DFT results

Within r2SCAN, the point defect As_In in CuAu-I ordered InGaAs2 (ordered alloy, ground-state structure in each charge state) (remark: not checked against measurements) is found to have an E(+/2+) - E_VBM of 0.12 eV, a pressure coefficient of ε(+2/+1) − EV of 4 meV/GPa and a ∂(E_CBM − ε(+2/+1))/∂P of 92 meV/GPa. Within rev-vdW-DF2, Zr-doped 2H-WS2 monolayer (free-standing) with Zr replacing W and a neighbouring adsorbed H atom (remark: the same atoms are lower as another defect; such values missed their lab check) is found to have an E(−/0) - E_VBM of 0.61 eV, an E_CBM - E(−/0) of 1.25 eV and an ε(0/-1) vs. vacuum of -5.32 eV. Within r2SCAN, Sn on Si's site next to interstitial H in diamond cubic Si (Fd-3m) (net spin 0 μB at charge +1 and 1 μB at charge 0, in a metastable form at charge 0) (remark: one charge is never the lowest (negative U); this method missed its lab check) is found to have an E(0/+) - E_VBM of 0.73 eV and an E_CBM - E(0/+) of 0.04 eV. Mo on Zr's site in ZrO2 (Pca21) was studied in G0W0 from r²SCAN + r²SCAN relaxation energies (remark: less sure for a partly filled d or f shell; a charge may not be stable; the carriers may be the host's own; the host's gap may be too narrow; not converged with the cell's size; not checked against measurements), where its E(4−/3−) - E_VBM equals 5.25 eV. The v_Ge-O_i associate in α-Ge (lowest-energy structure taken separately for each charge) was studied in HSE06, where its E(2−/−) - E_VBM equals 0.59 eV, its pressure coefficient of ε(-1/-2) − EV equals 20 meV/GPa and its ∂(E_CBM − ε(-1/-2))/∂P equals 31 meV/GPa. Within r2SCAN, the point defect Fe_Hf in baddeleyite-type HfO2 (μ_tot(q = -1) = 5 μB, μ_tot(q = -2) = 4 μB) (remark: this method missed its lab check) is found to have an E(2−/−) - E_VBM of 3.12 eV and an E_CBM - E(2−/−) of 1.47 eV. Within r²SCAN+rVV10 with spin–orbit coupling, Cl-substitutional C in freestanding ML BiOCl (remark: the same atoms are lower as another defect; one charge is never the lowest in HSE06 (negative U); such values missed their lab check) is found to have an E(−/0) - E_VBM of 1.63 eV, an E_CBM - E(−/0) of 1.21 eV and an ε(0/-1) vs. vacuum of -6.10 eV. Within rev-vdW-DF2, a vacancy of W in free-standing monolayer WSSe (Janus 2H) (remark: such values missed their lab check) is found to have an E(0/+) - E_VBM of -0.12 eV, an E_CBM - E(0/+) of 1.87 eV, an ε(+1/0) vs. vacuum of -5.76 eV, an E(−/0) - E_VBM of 1.02 eV, an E_CBM - E(−/0) of 0.72 eV and an ε(0/-1) vs. vacuum of -4.62 eV. Within HSEsol, the point defect Cd_Si in alpha-quartz SiO2 (lowest-energy structure taken separately for each charge) (remark: not checked against measurements) is found to have an E(2−/−) - E_VBM of 3.05 eV, a pressure coefficient of ε(-1/-2) − EV of -15 meV/GPa and a ∂(E_CBM − ε(-1/-2))/∂P of 119 meV/GPa. Within G0W0 from r²SCAN + r²SCAN relaxation energies, the point defect As_Mg in B1 MgO (remark: an unsure finite-size correction; the host's gap may be too narrow; not converged with the cell's size; not checked against measurements) is found to have an E(+/3+) - E_VBM of 3.17 eV and an E(3−/2−) - E_VBM of 6.95 eV. Within DD-RSH-CAM, the point defect Cl_i in CuAu-I GaAlAs2 (ordered phase of the alloy) (remark: a lower state may be missing; this method missed its lab check) is found to have an E(−/+) - E_VBM of 1.01 eV and an E_CBM - E(−/+) of 1.03 eV. Interstitial Cu in rutile TiO2 (P42/mnm) was studied in r²SCAN with HSE06 band edges + a polaron self-interaction correction (remark: a lower state may be missing; less sure for a partly filled d or f shell; the host's gap is unsure), where its E(0/+) - E_VBM equals 3.27 eV and its E_CBM - E(0/+) equals 0.11 eV. Within HSE06, Ti-doped 2H-WSe2 monolayer (free-standing) with Ti replacing W and a neighbouring adsorbed H atom (remark: depends on the cell's size; the same atoms are lower as another defect; such values missed their lab check) is found to have an E(0/+) - E_VBM of -0.17 eV, an E_CBM - E(0/+) of 2.25 eV and an ε(+1/0) vs. vacuum of -5.65 eV. Within HISS, Te on O's site in β-Ga2O3 (C2/m) (on the O site with 4 Ga neighbours at a mean 2.01 Å, net spin 0 μB at charge +6 and 1 μB at charge +5, in a metastable form at charge +5) (remark: it has rearranged away from the named sites; the same atoms are lower as another defect; one charge is never the lowest (negative U); an unsure charge correction; this method missed its lab check) is found to have an E(5+/6+) - E_VBM of 2.57 eV and an E_CBM - E(5+/6+) of 2.82 eV. The point defect W_Ga in GaAl7N8 (Cm, no. 8) (ordered phase of the alloy) was studied in HSE06 (remark: spin-orbit coupling matters here, and is left out; less sure for a partly filled d or f shell; the host's gap may be too narrow), where its E(−/0) - E_VBM equals 4.65 eV and its E_CBM - E(−/0) equals 0.58 eV. Within DD-RSH-CAM + a hydrogenic model with r²SCAN's band mass, interstitial Zn in wurtzite InN (P63mc) (remark: an unsure finite-size correction; a lower state may be missing; this method missed its lab check) is found to have an E(+/2+) - E_VBM of 0.66 eV, an E_CBM - E(+/2+) of 0.02 eV, an E(0/+) - E_VBM of 0.68 eV and an E_CBM - E(0/+) of 0.00 eV.